Si (silicon), substitutional Cd dopant, charge -1, spin 1/2, about Cs symmetry, nucleus: Cd with 4 Si at 2.48 to 2.61 Å, part of the defect, 2.61 Å from the atom with the most spin; r2SCAN on HSE06 geometries (remark: sensitive to the k-mesh); N↑ − N↓ in the atom's Voronoi cell: 0.112 electrons
4H-silicon carbide, pair made of a Si-site vacancy and a substitutional Ti impurity at the Si site, 4H polytype, charge -2, spin 1, on the hexagonal site of Si and the quasi-cubic site of Si, about Cs symmetry, nucleus: Si with 4 C at 1.84 to 1.90 Å, 3.7 Å from the atom with the most spin, mean of 2 alike; r2SCAN on HSE06 geometries; N↑ − N↓ in the atom's Voronoi cell: 0.006 electrons